Calculated properties

Task: estimate the r2SCAN result for cubic TiNi12Si3 (Im-3m).
Answer: energy of formation -0.43 eV per atom

Task: estimate the r2SCAN result for hexagonal Pd2Si (P-62m).
Answer: energy of formation -0.68 eV per atom
Experimentally, Pd2Si (P-62m) has a formation enthalpy of -240 kJ/mol, or -0.828 eV/atom (298 K).

Task: estimate the HSE06+D3 result for monoclinic Nb2MoO6(SeO4)2 (C2).
Answer: energy of formation -1.52 eV per atom

Task: estimate the PBE result for tetragonal YTiSi (P4/nmm).
Answer: energy of formation -0.68 eV per atom